Simulation summary

r2SCAN predicts that Ti at an interstitial site in cubic Sc₂O₃ (Ia-3, cubic) has a Bader charge on Ti for defect charge state q = +4 of 2.23 e, a Bader charge on Ti for defect charge state q = +3 of 1.95 e, a Bader charge on Ti for defect charge state q = +2 of 1.60 e, a Bader charge on Ti for defect charge state q = 0 of 1.23 e, a Bader charge on Ti for defect charge state q = -1 of 1.00 e and a Bader charge on Ti for defect charge state q = -2 of 0.84 e.
r2SCAN+rVV10 gives Ti at an interstitial site in ordered Mg₀.₅Zn₀.₅Se (P-4m2, tetragonal) (ordered alloy) a Bader charge on Ti for defect charge state q = +4 of 1.66 e, a Bader charge on Ti for defect charge state q = +3 of 1.48 e, a Bader charge on Ti for defect charge state q = +2 of 1.28 e and a Bader charge on Ti for defect charge state q = +1 of 1.01 e.